Calculated properties

- 4H-CSi, point defect Au_i, 4H polytype, charge +2, spin 1/2, about Cs symmetry, nucleus: Si with 4 C at 1.83 to 1.90 Å, 1.83 Å from the atom with the most spin: DD-PBE0 on HSE06 geometries net spin on the atom (in its Voronoi cell) 0.011 electrons
- hydroxylated α-cristobalite SiO2(101) (single silanols, 4.9 OH/nm²), band of the C-C stretch of CH bonded to two C and Hf (the higher in wavenumber of 2 such; 2 modes per cell) at the reacting site after the step O-Hf(C5H5)(NMe2)(OH)* + H2O → O-Hf(C5H5)(OH)2* + HNMe2 (earlier: HfCp(NMe2)3 binds at O-H and loses NMe2 as HNMe2, then H2O replaces the grafted group's NMe2 with OH, releasing HNMe2), A_cell = 1.6 nm²: r2SCAN+rVV10 (remark: not checked against measurements; the product may have lower forms) infrared intensity (per cell, field normal to the surface) 0.0 km/mol
- Si• with Ge, O and Si back bonds near the interface of HfO2/SiO2 on Si0.5Ge0.5(001) coherently strained to Si, 0.4 Å into the Si0.5Ge0.5 from interface 4, the lower (001) face of Si0.5Ge0.5 against SiO2, total charge 0, reaction: among the atoms of Si• + HF, a step that breaks Hf-F and forms Si-F: r2SCAN (remark: one path at one site in one model; a more direct path may be much lower; the products have a lower arrangement; not checked against measurements) reverse barrier 0.80 eV
- Si vacancy with added 2 H near the interface of pseudomorphic Si0.75Ge0.25 on Si(001), 3.4 Å on the silicon side of interface no. 1: r2SCAN (remark: one site in one model; the same calculation in HSE06 missed its lab check) transition level above valence band of Si0.75Ge0.25 (0/-1) 0.39 eV
- the aqueous cleavage of the Sn-O bond of Sn(OH)3-OSi(OH)3 (a cluster model of a silicate of Sn) by water, 3 further explicit waters, in pure water, hydrolysis: LC-ωPBE-D3(BJ)/SMD//B3LYP-D4 (remark: this method missed its lab check; includes the metal's uptake of water; the metal may hold too few waters; forms with a further bridge, which can be much lower, were left out) Gibbs energy of the product complex relative to the separated reactants (25 °C) -24.4 kJ/mol
- elementary step H2* → 2H* on Mo(110) in the presence of 1.8 CH2CHCHCH2* per nm², lateral cell area: 1.12 nm²: optB88-vdW//rev-vdW-DF2 (remark: the same calculation in rev-vdW-DF2 missed its lab check on clean surfaces' barriers; the layer has a lower arrangement that the search missed; the clean surface's value is doubtful) energy of the transition state less that on the clean surface, both relative to the gas 0.02 eV
- decomposition of CH2C(CH2)NH2* into CH2C(CH2)NH* and H* over Ni/Si-terminated NiSi(010) (lattice constants ordered b < a < c): rev-vdW-DF2 (remark: this method missed its lab check) activation barrier from the adsorbed reactant 0.84 eV
- amorphous In-Ga-Zn oxide (In:Ga:Zn = 1:3:2), O atom (bonded to 1 In and 2 Zn at 1.89 to 2.04 Å), defect-free, quenched sample 8: r2SCAN (remark: such values missed their lab check; a learned potential made the glass) quadrupole coupling C_Q of ¹⁷O 5.56 MHz, field-gradient asymmetry η 0.35
- Co (#225), Cu_Co-O_i pair, 108-site supercell, pair separation 3.05 Å, 3 common host neighbors, O coordinated by 6 Co: r2SCAN shortest O-Co distance 1.92 Å
- bare Al(111), surface Al atom (bonded to 9 Al, and to Si of the adsorbate; level with the adsorbate-free surface's top heavy atom) beside the adsorbed product of the step SiH2Cl* → SiH2* + Cl* (earlier: SiH2Cl2 dissociates at its bond to Cl), coverage 0.91 per nm²: r2SCAN on r2SCAN+rVV10 geometries (remark: the product may have lower forms) Bader charge of Al (ground state) 0.32 e, Bader charge of Al (with the core hole, counting its charge) -1.02 e
- the reaction RuCp2* → Ru(Cp)* + (Cp)* on Ru(0001) precovered with 7.5 CO per nm², 1.59 nm² cell: rev-vdW-DF2 (remark: this method missed its lab check on clean surfaces' barriers; DFT didn't follow the whole path; the clean surface's value is doubtful) energy of the transition state less that on the clean surface, both relative to the gas -0.44 eV
- ordered Hf0.5Zr0.5O2 (#7), La_Zr–H_i pair, polar orthorhombic phase, Hf and Zr in alternate (001) planes, charge -1, spin 1/2, about C1 symmetry, nucleus: La with 8 O at 2.21 to 2.93 Å and 1 H at 2.94 Å, part of the defect, 4.03 Å from the atom with the most spin: HSE06 (remark: hardly checked against measurements for such a metal; this charge is never the stable one; the isotropic part lacks core polarization) principal ¹³⁹La hyperfine value (smallest in size) -1.31 MHz, principal ¹³⁹La hyperfine value (middle in size) -1.65 MHz, principal ¹³⁹La hyperfine value (largest in size) -1.93 MHz
- TS1 for Si–N bond cleavage in Si(OH)3–NHSi(NH2)3 (silicon nitride cluster model) by HF2⁻ in water, 3 further explicit waters, etchant at 1 mol/L, associative path; at this point: Si-F forms: B3LYP-D4/C-PCM Si-N distance (bond to the leaving group) 1.825 Å, magnitude of the imaginary frequency 191 cm-1, Si-F distance (forming bond) 2.300 Å, angle between the forming bond and the bond to the leaving group 79 degrees
- an N dangling bond (backed by three Ga) with added F near the interface of SiO2 on the polar faces of GaN, 1.0 Å into the GaN from interface 2, the N face, (000-1), of GaN against SiO2: r2SCAN (remark: one site in one model; shallow levels aren't counted; a lower structure may be missing; the passivant doesn't stay bonded at the defect; the defect moves or rebonds away from this site) stable charge with the Fermi level at the VBM of GaN 0.00 e, stable charge with the Fermi level at the CBM of GaN -2 e
- monoclinic O2Zr (#14), point defect Ba_Zr, charge -1, spin 1/2, about C1 symmetry, nucleus: Zr with 7 O at 2.05 to 2.23 Å, 2.19 Å from the atom with the most spin: r2SCAN on HSE06 geometries (remark: this charge is never the stable one; the isotropic part lacks core polarization; in a test radical the isotropic part was over 25% off the all-electron value) axial ⁹¹Zr hyperfine coupling b (A∥ = a + 2b) 0.33 MHz
- ferroelectric orthorhombic HfO2, Mg_Hf–Si_Hf pair, charge -1, spin 1/2, about C1 symmetry, nucleus: Si with 6 O at 1.75 to 1.89 Å, part of the defect, 1.75 Å from the atom with the most spin: PBEsol on HSE06 geometries (remark: this charge is never the stable one; the electron may be partly the host's own) net spin on the atom (in its Voronoi cell) -0.009 electrons
- CNb (#225), Pd diffusion by exchange with a vacancy, substitutional on the C site, paired with V_C: r2SCAN (remark: not checked against measurements) solute-vacancy binding energy (positive if they attract) -0.02 eV
- amorphous Ga2O3, Ga atom (bonded to 4 O; 3.25 Å from the defect) at interstitial H (charge +1; as a hydroxyl; nearest metals Ga at 2.4 Å, Ga at 2.5 Å, Ga at 3.0 Å, Ga at 3.1 Å and Ga at 3.2 Å): HSE06 on r2SCAN geometries (remark: such values missed their lab check; a learned potential made the glass) quadrupole coupling C_Q of ⁷¹Ga 11.4 MHz
- hydroxylated TiO2 (anatase) (001), 4.7 terminal OH/nm^2, reaction OH* + MeSO3H → O3SMe* + H2O (surface group's replacement), lateral cell area of 1.28 nm²: rev-vdW-DF2//r2SCAN+rVV10 (remark: not checked against measurements; a higher saddle may lie on the way; the saddle covers only a later part of the step) activation barrier (from the start of the path) 0.20 eV, transition-state energy (relative to the separated reactants) -0.95 eV, overall barrier (largest rise from any state to a later one, desorption included) 0.78 eV
- TiN(111), with a full layer of O in the places of the next N, and H on one O in three, Ta atom (bonded to H and 5 Cl) of intact adsorbed TaCl5, coverage 1.08 per nm²: r2SCAN ΔSCF on r2SCAN+rVV10 geometries (remark: its lab check passed, but had no case like this; an idealized termination; its calibration, in a metal, may not carry over; a bond of the surface opens; less sure for a transition metal in a compound) core-level Ta 4f7/2 binding energy (from the Fermi level, calibrated to one measured line) 25.33 eV
- AlAs (F-43m) with S on 3.12% of the As sites (6.8×10²⁰ cm⁻³), periodic array of neutral dopants, at the undoped r2SCAN lattice, no spin-orbit coupling: LAK on r2SCAN geometries (remark: not checked against measurements) dopant scattering potential for electrons (rms matrix element times cell volume, between states 1.11 Å⁻¹ apart and 0.00 eV from the band edge) 41 eV Å³
- NTa (#187), point defect Au_Ta: optB86b-vdW on r2SCAN geometries (remark: not checked against measurements) solution energy (against bulk Au and bulk Ta) 5.59 eV
- ordered Mg0.75Cd0.25Te (#215), point defect W_Cd, ordered alloy: DD-RSH-CAM zero phonon line (electron capture at charge +1) 1.76 eV, relaxation energy (electron capture at charge +1) 0.32 eV, mean phonon energy (electron capture at charge +1) 24 meV, lower bound on the Huang Rhys factor (electron capture at charge +1) 13.7, classical barrier to nonradiative capture (electron capture at charge +1) 1.59 eV, emission peak if radiative (electron capture at charge +1) 1.43 eV
- gaseous CH2FCN, name: fluoroacetonitrile: G0W0@ωB97X-D3(BJ)//ωB97X-D3(BJ) binding energy of occupied level 1 (counted from the highest, with levels of like energy grouped) 13.1 eV, binding energy of occupied level 2 (counted from the highest, with levels of like energy grouped) 13.4 eV, binding energy of occupied level 3 (counted from the highest, with levels of like energy grouped) 13.9 eV, binding energy of occupied level 4 (counted from the highest, with levels of like energy grouped) 14.9 eV, binding energy of occupied level 5 (counted from the highest, with levels of like energy grouped) 15.3 eV, binding energy of occupied level 6 (counted from the highest, with levels of like energy grouped) 18.7 eV